Computed values

Calculations on Sc2Hf3N5 (C2/m, no. 12) with DFT (r2SCAN) yield a net spin moment of 0.0 μB per atom.